Computed values

Compound & Space group & Method & Result \\
\hline
Cu3Ag & C2/m & r2SCAN meta-GGA & bare intraband plasma frequency ħω_p 8.62 eV; unscreened plasma energy (minimum over polarisation directions) 8.34 eV; quasi-static Q_LSPR (−ε1/ε2) at 633 nm 1.7; solar absorptivity of the opaque material 18 %; daylight transmission at 10 nm thickness 44 %; spectral width of the hyperbolic regime 0.00 eV \\
CaRhGe2 & Cmcm & r2SCAN meta-GGA & bare intraband plasma frequency ħω_p 4.79 eV; unscreened plasma energy (minimum over polarisation directions) 3.76 eV; lowest plasmon energy ħω_pl 16.23 eV; quasi-static Q_LSPR (−ε1/ε2) at 633 nm 0.20; solar absorptivity of the opaque material 44 %; daylight transmission at 10 nm thickness 39 % \\
La-Rh-Cu-Ga compound LaRhCuGa2 & I-4m2 & r2SCAN meta-GGA & bare intraband plasma frequency ħω_p 4.39 eV; unscreened plasma energy (minimum over polarisation directions) 4.30 eV; lowest plasmon energy ħω_pl 13.14 eV; quasi-static Q_LSPR (−ε1/ε2) at 633 nm 0.41; solar absorptivity of the opaque material 37 %; daylight transmission at 10 nm thickness 39 % \\
MgRhAg & P3m1 & r2SCAN meta-GGA & bare intraband plasma frequency ħω_p 4.36 eV; unscreened plasma energy (minimum over polarisation directions) 4.07 eV; quasi-static Q_LSPR (−ε1/ε2) at 633 nm 0.16; solar absorptivity of the opaque material 41 %; daylight transmission at 10 nm thickness 25 %; spectral width of the hyperbolic regime 0.00 eV \\
La4Ga2N & I4/mmm & r2SCAN meta-GGA & bare intraband plasma frequency ħω_p 2.31 eV; unscreened plasma energy (minimum over polarisation directions) 1.74 eV; lowest plasmon energy ħω_pl 11.17 eV; quasi-static Q_LSPR (−ε1/ε2) at 633 nm 0.03; solar absorptivity of the opaque material 47 %; daylight transmission at 10 nm thickness 30 % \\
Ca-Pd-Cu compound CaPd2Cu3 & P6/mmm & r2SCAN meta-GGA & bare intraband plasma frequency ħω_p 5.31 eV; lowest plasmon energy ħω_pl 7.59 eV; quasi-static Q_LSPR (−ε1/ε2) at 633 nm 0.52; solar absorptivity of the opaque material 38 %; daylight transmission at 10 nm thickness 36 %; spectral width of the hyperbolic regime 0.00 eV \\
B2GeRu5Y2 & P4/mbm & r2SCAN meta-GGA & bare intraband plasma frequency ħω_p 3.63 eV; unscreened plasma energy (minimum over polarisation directions) 2.82 eV; lowest plasmon energy ħω_pl 20.08 eV; solar absorptivity of the opaque material 47 %; daylight transmission at 10 nm thickness 33 %; spectral width of the hyperbolic regime 0.00 eV \\
V-Ir-Cu compound V2Ir9Cu & P4/mmm & r2SCAN meta-GGA & bare intraband plasma frequency ħω_p 5.03 eV; unscreened plasma energy (minimum over polarisation directions) 3.97 eV; quasi-static Q_LSPR (−ε1/ε2) at 633 nm 0.29; solar absorptivity of the opaque material 28 %; daylight transmission at 10 nm thickness 8 %; spectral width of the hyperbolic regime 0.00 eV \\
Mg-Ag-In compound Mg8AgIn2 & P4/mmm & r2SCAN meta-GGA & bare intraband plasma frequency ħω_p 6.44 eV; unscreened plasma energy (minimum over polarisation directions) 6.08 eV; lowest plasmon energy ħω_pl 10.82 eV; quasi-static Q_LSPR (−ε1/ε2) at 633 nm 1.6; solar absorptivity of the opaque material 17 %; daylight transmission at 10 nm thickness 18 % \\
Ta-Ru compound Ta3Ru & Pm-3n & r2SCAN meta-GGA & bare intraband plasma frequency ħω_p 4.51 eV; lowest plasmon energy ħω_pl 23.66 eV; solar absorptivity of the opaque material 36 %; daylight transmission at 10 nm thickness 10 %; average imaginary part of the interband relative permittivity (800–2500 nm) 48 \\
Y-Hf-Cu-Sn compound YHfCu2Sn2 & P-3m1 & r2SCAN meta-GGA & bare intraband plasma frequency ħω_p 3.50 eV; unscreened plasma energy (minimum over polarisation directions) 1.98 eV; lowest plasmon energy ħω_pl 13.86 eV; solar absorptivity of the opaque material 51 %; daylight transmission at 10 nm thickness 31 %; spectral width of the hyperbolic regime 0.18 eV \\
Zr-Pd-In compound ZrPd4In3 & P4/mmm & r2SCAN meta-GGA & bare intraband plasma frequency ħω_p 4.81 eV; unscreened plasma energy (minimum over polarisation directions) 4.48 eV; lowest plasmon energy ħω_pl 12.18 eV; solar absorptivity of the opaque material 44 %; daylight transmission at 10 nm thickness 27 %; spectral width of the hyperbolic regime 0.00 eV \\
Ti10AuSb5 & I422 & r2SCAN meta-GGA & bare intraband plasma frequency ħω_p 1.90 eV; unscreened plasma energy (minimum over polarisation directions) 1.16 eV; lowest plasmon energy ħω_pl 17.45 eV; quasi-static Q_LSPR (−ε1/ε2) at 633 nm 0.04; solar absorptivity of the opaque material 47 %; daylight transmission at 10 nm thickness 36 % \\
Sr-Mg-In-Ga compound Sr2MgIn4Ga3 & P-4m2 & r2SCAN meta-GGA & bare intraband plasma frequency ħω_p 4.08 eV; unscreened plasma energy (minimum over polarisation directions) 2.24 eV; lowest plasmon energy ħω_pl 11.60 eV; quasi-static Q_LSPR (−ε1/ε2) at 633 nm 0.10; solar absorptivity of the opaque material 39 %; daylight transmission at 10 nm thickness 16 % \\
Mg-Au compound Mg5Au3 & I4/mcm & r2SCAN meta-GGA & bare intraband plasma frequency ħω_p 5.22 eV; unscreened plasma energy (minimum over polarisation directions) 5.02 eV; lowest plasmon energy ħω_pl 9.56 eV; quasi-static Q_LSPR (−ε1/ε2) at 633 nm 1.9; solar absorptivity of the opaque material 16 %; daylight transmission at 10 nm thickness 26 % \\
Ca-Pt-In compound Ca4PtIn & C2/c & r2SCAN meta-GGA & bare intraband plasma frequency ħω_p 2.47 eV; unscreened plasma energy (minimum over polarisation directions) 2.20 eV; lowest plasmon energy ħω_pl 9.90 eV; quasi-static Q_LSPR (−ε1/ε2) at 633 nm 0.70; solar absorptivity of the opaque material 38 %; daylight transmission at 10 nm thickness 41 % \\